Calculated properties

Ca2Ru2O7 in Ima2, No. 46; r²SCAN; 1D u_rms(Ca) at 0 K 0.054 Å; 1D u_rms(Ru) at 0 K 0.030 Å; 1D u_rms(O) at 0 K 0.058 Å
SmZn12 in I4/mmm; r²SCAN; 1D u_rms(Sm) at 0 K 0.033 Å; 1D u_rms(Zn) at 0 K 0.048 Å
SrZnF4 in I41/a; r²SCAN; 1D u_rms(Sr) at 0 K 0.041 Å; 1D u_rms(Zn) at 0 K 0.047 Å; 1D u_rms(F) at 0 K 0.070 Å
NaGdO2 in I41/amd, No. 141; r²SCAN; 1D u_rms(Na) at 0 K 0.069 Å; 1D u_rms(Gd) at 0 K 0.031 Å; 1D u_rms(O) at 0 K 0.057 Å
Ba2CuAsO in P21/m, No. 11; r2SCAN+rVV10; 1D u_rms(Ba) at 0 K 0.039 Å; 1D u_rms(Cu) at 0 K 0.047 Å; 1D u_rms(As) at 0 K 0.044 Å; 1D u_rms(O) at 0 K 0.069 Å
BaCaAgBi in F-43m, No. 216; r2SCAN+rVV10; 1D u_rms(Ba) at 0 K 0.042 Å; 1D u_rms(Ca) at 0 K 0.062 Å; 1D u_rms(Ag) at 0 K 0.059 Å; 1D u_rms(Bi) at 0 K 0.038 Å
MgSnTe2 in P3m1, No. 156; r2SCAN+rVV10; 1D u_rms(Mg) at 0 K 0.064 Å; 1D u_rms(Sn) at 0 K 0.047 Å; 1D u_rms(Te) at 0 K 0.044 Å
Ba2Ca(BO3)2 in C2/m, No. 12; r²SCAN; 1D u_rms(Ba) at 0 K 0.038 Å; 1D u_rms(Ca) at 0 K 0.045 Å; 1D u_rms(B) at 0 K 0.053 Å; 1D u_rms(O) at 0 K 0.062 Å
Ti2Ni2GaBi in I-42d, No. 122; r²SCAN; 1D u_rms(Ti) at 0 K 0.042 Å; 1D u_rms(Ni) at 0 K 0.039 Å; 1D u_rms(Ga) at 0 K 0.040 Å; 1D u_rms(Bi) at 0 K 0.029 Å
BaIn2Te4 in Cccm, No. 66; r2SCAN+rVV10; 1D u_rms(Ba) at 0 K 0.045 Å; 1D u_rms(In) at 0 K 0.044 Å; 1D u_rms(Te) at 0 K 0.044 Å
K2SiAs2 in Ibam, No. 72; r2SCAN+rVV10; 1D u_rms(K) at 0 K 0.067 Å; 1D u_rms(Si) at 0 K 0.051 Å; 1D u_rms(As) at 0 K 0.048 Å
Sr5Nb4O15 in P-3c1, No. 165; r²SCAN; 1D u_rms(Sr) at 0 K 0.042 Å; 1D u_rms(Nb) at 0 K 0.032 Å; 1D u_rms(O) at 0 K 0.060 Å
Tl2Ni(H2P2O7)2·2H2O in P-1, No. 2; r2SCAN+U+rVV10; 1D u_rms(Tl) at 0 K 0.047 Å; 1D u_rms(Ni) at 0 K 0.044 Å; 1D u_rms(H) at 0 K 0.130 Å; 1D u_rms(P) at 0 K 0.046 Å; 1D u_rms(O) at 0 K 0.067 Å
Y3ONS2 in C2/m; r²SCAN; 1D u_rms(Y) at 0 K 0.036 Å; 1D u_rms(O) at 0 K 0.054 Å; 1D u_rms(N) at 0 K 0.054 Å; 1D u_rms(S) at 0 K 0.051 Å
double perovskite Cs2AgAuCl6 in I4/mmm, No. 139; r2SCAN+rVV10; 1D u_rms(Cs) at 0 K 0.052 Å; 1D u_rms(Ag) at 0 K 0.046 Å; 1D u_rms(Au) at 0 K 0.036 Å; 1D u_rms(Cl) at 0 K 0.066 Å
Li4TlF7 in F-43m, No. 216; r²SCAN; 1D u_rms(Li) at 0 K 0.082 Å; 1D u_rms(Tl) at 0 K 0.035 Å; 1D u_rms(F) at 0 K 0.070 Å
TaVO4 in I41md, No. 109; r2SCAN+U; 1D u_rms(Ta) at 0 K 0.028 Å; 1D u_rms(V) at 0 K 0.037 Å; 1D u_rms(O) at 0 K 0.054 Å
Sr6TeSe5 in C2/m, No. 12; r2SCAN+rVV10; 1D u_rms(Sr) at 0 K 0.044 Å; 1D u_rms(Te) at 0 K 0.039 Å; 1D u_rms(Se) at 0 K 0.045 Å
CdSb2O6 in P-31m, No. 162; r²SCAN; 1D u_rms(Cd) at 0 K 0.038 Å; 1D u_rms(Sb) at 0 K 0.030 Å; 1D u_rms(O) at 0 K 0.054 Å
Nd2Mo2O7 in I41/a; r2SCAN+U; 1D u_rms(Nd) at 0 K 0.035 Å; 1D u_rms(Mo) at 0 K 0.031 Å; 1D u_rms(O) at 0 K 0.055 Å
RbScHBP2O9 in P-1, No. 2; r²SCAN; 1D u_rms(Rb) at 0 K 0.049 Å; 1D u_rms(Sc) at 0 K 0.041 Å; 1D u_rms(H) at 0 K 0.157 Å; 1D u_rms(B) at 0 K 0.052 Å; 1D u_rms(P) at 0 K 0.040 Å; 1D u_rms(O) at 0 K 0.059 Å
Ni3Cu in P4/mmm, No. 123; r²SCAN; 1D u_rms(Ni) at 0 K 0.039 Å; 1D u_rms(Cu) at 0 K 0.039 Å
CaMnGe in P4/nmm, No. 129; r²SCAN; 1D u_rms(Ca) at 0 K 0.052 Å; 1D u_rms(Mn) at 0 K 0.046 Å; 1D u_rms(Ge) at 0 K 0.042 Å
LiUO2(AsO4)·4H2O in P4/n, No. 85; r2SCAN+rVV10; 1D u_rms(Li) at 0 K 0.090 Å; 1D u_rms(U) at 0 K 0.033 Å; 1D u_rms(H) at 0 K 0.144 Å; 1D u_rms(As) at 0 K 0.040 Å; 1D u_rms(O) at 0 K 0.072 Å
YSc5N6 in C2/m, No. 12; r²SCAN; 1D u_rms(Y) at 0 K 0.032 Å; 1D u_rms(Sc) at 0 K 0.040 Å; 1D u_rms(N) at 0 K 0.053 Å
half-Heusler LiAlGe; r²SCAN; 1D u_rms(Li) at 0 K 0.088 Å; 1D u_rms(Al) at 0 K 0.052 Å; 1D u_rms(Ge) at 0 K 0.041 Å
CsSmCdSe3 in Cmcm, No. 63; r2SCAN+rVV10; 1D u_rms(Cs) at 0 K 0.051 Å; 1D u_rms(Sm) at 0 K 0.038 Å; 1D u_rms(Cd) at 0 K 0.044 Å; 1D u_rms(Se) at 0 K 0.045 Å
BaYCuCoO5 in P4mm, No. 99; r2SCAN+U; 1D u_rms(Ba) at 0 K 0.037 Å; 1D u_rms(Y) at 0 K 0.036 Å; 1D u_rms(Cu) at 0 K 0.039 Å; 1D u_rms(Co) at 0 K 0.037 Å; 1D u_rms(O) at 0 K 0.058 Å
TiFe6Ge6 in P6/mmm, No. 191; r²SCAN; 1D u_rms(Ti) at 0 K 0.045 Å; 1D u_rms(Fe) at 0 K 0.038 Å; 1D u_rms(Ge) at 0 K 0.040 Å
Zn2TeSe in P-4m2; r2SCAN+rVV10; 1D u_rms(Zn) at 0 K 0.049 Å; 1D u_rms(Te) at 0 K 0.039 Å; 1D u_rms(Se) at 0 K 0.043 Å
CaSnO2S in P4mm, No. 99; r²SCAN; 1D u_rms(Ca) at 0 K 0.048 Å; 1D u_rms(Sn) at 0 K 0.032 Å; 1D u_rms(O) at 0 K 0.055 Å; 1D u_rms(S) at 0 K 0.053 Å
alpha-AlF3 in R-3c, No. 167; r²SCAN; 1D u_rms(Al) at 0 K 0.042 Å; 1D u_rms(F) at 0 K 0.057 Å